DFT results

Crystal  Symmetry  lab value  Theory  Result
tetragonal Na₄HfMo₄O₁₆  I4₁/a  -  DFT-r2SCAN  electronic permittivity 3.27; lowest optical vibration at Γ 72 cm⁻¹; highest vibration at Γ, with the longitudinal shift 963 cm⁻¹
Li2WO4·H2O  P21  -  DFT-r2SCAN  electronic permittivity 2.49; lowest optical vibration at Γ 61 cm⁻¹; highest vibration at Γ, with the longitudinal shift 3734 cm⁻¹
tetragonal Ca₂IrH₅  I4mm  -  DFT-r2SCAN  electronic permittivity 5.71; lowest optical vibration at Γ 153 cm⁻¹; highest vibration at Γ, with the longitudinal shift 2037 cm⁻¹; mean frequency of the polar vibrations 161 cm⁻¹
cubic strontium indate  Fd3̄m  -  DFT-HSE06  electronic permittivity 3.56; lowest optical vibration at Γ 101 cm⁻¹; highest vibration at Γ, with the longitudinal shift 606 cm⁻¹
monoclinic RbAgAu₂Te₂  C2/m  -  DFT-r2SCAN  electronic permittivity 6.50
cubic Ca₃PbF₈  Pm3̄m  -  DFT-HSE06  electronic permittivity 2.35; lowest optical vibration at Γ 93 cm⁻¹; highest vibration at Γ, with the longitudinal shift 430 cm⁻¹
cubic K₄Si₃B₃O₁₂Cl  P4̄3n  -  DFT-r2SCAN  electronic permittivity 2.42
Ba2MgF6  P-3m1  -  DFT-r2SCAN  electronic permittivity 2.45; lowest optical vibration at Γ 37 cm⁻¹; highest vibration at Γ, with the longitudinal shift 524 cm⁻¹
orthorhombic-II zirconia  -  ZrO2 (phase not stated): electronic permittivity 4.8 (from refractive index squared)  DFT-r2SCAN  electronic permittivity 5.77; lowest optical vibration at Γ 112 cm⁻¹; highest vibration at Γ, with the longitudinal shift 714 cm⁻¹; mean frequency of the polar vibrations 236 cm⁻¹
cubic rubidium tetrafluoroborate  F4̄3m  -  DFT-r2SCAN  electronic permittivity 1.75; lowest optical vibration -38 cm⁻¹; highest vibration at Γ, with the longitudinal shift 1142 cm⁻¹
RbNbWO6  P212121  -  DFT-r2SCAN  electronic permittivity 2.97; lowest optical vibration 25 cm⁻¹; highest vibration at Γ, with the longitudinal shift 994 cm⁻¹; width of negative permittivity between 770 and 1250 cm⁻¹ 16 cm⁻¹
delafossite AgScO2  R-3m  -  DFT-r2SCAN  electronic permittivity 5.38; lowest optical vibration 93 cm⁻¹; highest vibration at Γ, with the longitudinal shift 689 cm⁻¹; largest principal refractive index 2.35; largest principal Born charge of Sc 4.29 e